First-principles data

Formula, Space group, Method, Enthalpy of formation [eV/atom]
NiRu, #221, PET-OMat-S (machine-learned potential), 0.27